Computed values

HSE06 + SOC run on MoN2 in P6_3/mmc, no. 194, hole transport finished: (S²σ/τ)_max at T = 300 K = 7.9 ×10¹⁰ W/(m K² s), (S²σ/τ)_max at T = 600 K = 26 ×10¹⁰ W/(m K² s), (S²σ/τ)_max at T = 900 K = 49 ×10¹⁰ W/(m K² s)
HSE06 + SOC run on sillenite-type Bi12GeO20, hole transport finished: (S²σ/τ)_max at T = 300 K = 11 ×10¹⁰ W/(m K² s), (S²σ/τ)_max at T = 600 K = 22 ×10¹⁰ W/(m K² s), (S²σ/τ)_max at T = 900 K = 28 ×10¹⁰ W/(m K² s)
r2SCAN + SOC run on BaAlGeF in P4/nmm, electrons (remark: The undoped crystal's own electrons and holes change the coefficient by 10 μV/K or more up to 10²⁰ per cm³ at 300 K, up to 10²⁰ at 600 K and up to 10²⁰ at 900 K, and the second set's often at heavier doping and lower temperature too. Those values, of which some even have their sign reversed, hang on the overlap, and on giving electrons and holes the same relaxation time. r2SCAN can close a real gap. HSE06 gives these bands no gap) finished: (S²σ/τ)_max at T = 300 K = 2.3 ×10¹⁰ W/(m K² s), (S²σ/τ)_max at T = 600 K = 8.6 ×10¹⁰ W/(m K² s), (S²σ/τ)_max at T = 900 K = 16 ×10¹⁰ W/(m K² s)
r2SCAN + SOC run on ZnBe3Te4 in P-43m, electrons finished: (S²σ/τ)_max at T = 300 K = 13 ×10¹⁰ W/(m K² s), (S²σ/τ)_max at T = 600 K = 41 ×10¹⁰ W/(m K² s), (S²σ/τ)_max at T = 900 K = 81 ×10¹⁰ W/(m K² s)
r2SCAN + SOC run on ZnSnP2 in P-4m2, electrons (remark: The undoped crystal's own electrons and holes change the coefficient by 10 μV/K or more up to 10¹⁸ per cm³ at 900 K, and the second set's often at heavier doping and lower temperature too. Those values hang on the gap, and on giving electrons and holes the same relaxation time. r2SCAN usually makes a gap too narrow. HSE06 gives these bands a gap of 1.27 eV) finished: (S²σ/τ)_max at T = 300 K = 5.3 ×10¹⁰ W/(m K² s), (S²σ/τ)_max at T = 600 K = 22 ×10¹⁰ W/(m K² s), (S²σ/τ)_max at T = 900 K = 52 ×10¹⁰ W/(m K² s)
HSE06 + SOC run on MgZnS2 in P-4m2, no. 115, conduction-band electrons finished: (S²σ/τ)_max at T = 300 K = 2.0 ×10¹⁰ W/(m K² s), (S²σ/τ)_max at T = 600 K = 5.4 ×10¹⁰ W/(m K² s), (S²σ/τ)_max at T = 900 K = 9.7 ×10¹⁰ W/(m K² s)
HSE06 + SOC run on CdIn2GeN4 in I-42m, no. 121, conduction-band electrons finished: (S²σ/τ)_max at T = 300 K = 1.3 ×10¹⁰ W/(m K² s), (S²σ/τ)_max at T = 600 K = 3.6 ×10¹⁰ W/(m K² s), (S²σ/τ)_max at T = 900 K = 6.6 ×10¹⁰ W/(m K² s)
r2SCAN + SOC run on anti-Ruddlesden–Popper Ba4As2O in I4/mmm, no. 139, hole transport (remark: The undoped crystal's own electrons and holes change the coefficient by 10 μV/K or more up to 10¹⁸ per cm³ at 900 K, and the second set's often at heavier doping and lower temperature too. Those values hang on the gap, and on giving electrons and holes the same relaxation time. r2SCAN usually makes a gap too narrow. HSE06 gives these bands a gap of 1.13 eV) finished: highest power factor normalised by the relaxation time at 300 K with a Seebeck coefficient of magnitude no less than 100 microvolts per K = 3.6 ×10¹⁰ W/(m K² s)